Calculated properties

The (11-20) surface of Eu2PI [R-3m] (4.3 Å film) was studied in hybrid DFT (HSE06) (remark: doubtful: it includes the strain energy of another functional's geometry), where its surface energy γ equals 0.56 J m-2.
Within DFT (r2SCAN), hafnium replacing titanium (HfTi) in cubic titanium trialuminide (1 out of 8) is found to have a DOS near EF (about ±0.4 eV) of 0.504 states/eV per atom.
The (101) surface of CaNi2Cu4 [I4/mmm] (11.3 Å film) was studied in vdW-DF-cx, where its WF equals 4.48 eV.
Ba2GeO2Te2 (010) [No. 11] (12.8 Å slab) was studied in HSE03, where its ionisation energy equals 5.39 eV.
Within rVV10, N substituting for Se (site 5 of 7) in W3ReSSe7 [Pm] (7.14% N) is found to have a DOS near EF (about ±0.4 eV) of 0.227 states/eV per atom and a highest spin moment of any atom of 0.000 μB.
Within PET-OMat-S (machine-learned potential), NbFeNiGa [I-4m2] is found to have a formation energy of -0.23 eV/atom.
Zirconium replacing titanium (ZrTi) in titanium dichloride [No. 42] (1 out of 12) was studied in SevenNet-l3i5 (machine-learned potential) (remark: doubtful: it includes the strain energy of another functional's geometry), where its energy of substitution equals -0.66 eV.
Zn2CaRb2Se4 [No. 12] was studied in DFT (r2SCAN), where its electron band mass equals 0.24 m_e.
Ga4N3As [No. 8] was studied in DFT (PBEsol), where its average volume per atom equals 13.8 Å³ per atom.
Neutral phosphorus on the boron site (PB) in Ca3BPO3 [No. 194] (48 atoms per supercell) was studied in DFT (PBEsol), where its computed largest energy gap near the Fermi level equals 2.406 eV and its computed ε(lowest unoccupied) − ε(highest occupied) equals 2.406 eV.
Within mBEEF, Ca2SnSiO6 [C2/m] (remark: doubtful: it includes the strain energy of another functional's geometry) is found to have a mixing energy relative to CaSnO3 and CaSiO3 in the Cmcm structure of 46.91 meV atom⁻¹.
Within DFT (r2SCAN), carbon replacing nitrogen (CN) (site 2 of 6) in Al2ScN3 [No. 8] (5.56% C substitution) is found to have a cell parameter a of 11.72 Å, a lattice constant b of 3.260 Å, a lattice parameter c of 7.590 Å, an average bond length at the dopant site (4 nearest neighbors) of 2.043 Å and an atomic volume change ΔΩ/Ω0 of 0.907 %.
Within MS-PBEl, Sn3In [No. 139] is found to have a DOS near EF (about ±0.4 eV) of 0.514 states/eV per atom.
Within DFT (r2SCAN), Cr2La3N6 [No. 139] (remark: doubtful) is found to have a highest spin moment of any atom of 1.335 μB.
A neutral Zn interstitial in SrZn2P2 [P-3m1] (30-atom cell, from the pure elements) was studied in DFT (PBEsol), where its formation energy equals 2.06 eV.
Within SevenNet-0 (machine-learned potential), scandium nickel borocarbide (100) [No. 139] (10.0 Å slab) is found to have a surface energy γ of 1.65 J m-2.
Gallium replacing silicon (GaSi) in Mn2YSi2 [No. 139] (25% Ga substitution) was studied in DFT (r2SCAN), where its DOS near EF (about ±0.4 eV) equals 0.530 states/eV per atom, its spin polarization near EF equals -29.82 %, its total spin moment per cell equals 8.915 μB and its highest spin moment of any atom equals 2.423 μB.
A thin film exposing the (100) face of gadolinium vanadate (thickness ≈ 7 Å, Se substituted for the outermost O) was studied in DFT (PBEsol), where its electron affinity (EA) equals 4.70 eV.
NiCo2Ir3La18 [No. 2] was studied in DFT (PBEsol), where its crystal density equals 6.933 g/cc, its average nearest-neighbour interatomic distance equals 2.761 Å, its cell parameter a equals 7.612 Å, its lattice constant b equals 10.19 Å, its lattice parameter c equals 11.74 Å and its Co–neighbour distance averaged over the 6 closest atoms equals 2.735 Å.
Within DFT (r2SCAN), neutral palladium on the yttrium site (PdY) (18-fold site) in AuPd3YB [No. 162] (36-atom cell, μi = μi(pure element)) is found to have a formation energy of 2.40 eV.
Within PET-OMAD-S (machine-learned potential), a neutral bismuth vacancy (VBi) in Bi3Zr4 [No. 220] (supercell of 28 atoms, under zirconium-rich conditions) is found to have a formation energy of 1.29 eV.
AuAg3S2 (010) [No. 72] (19.0 Å slab) was studied in DFT-LDA, where its ionisation energy equals 5.09 eV.
Within B1WC, Bi2Li4NaCs [No. 156] (remark: doubtful: it includes the strain energy of another functional's geometry) is found to have a mixing energy relative to CsNa5Bi2 and CsLi5Bi2 in the P3m1 structure of 2.818 meV atom⁻¹.
A two-dimensional crystal of indium monotelluride [No. 166] (2 layers thick) was studied in vdW-DF2, where its electron band mass equals 0.11 m_e.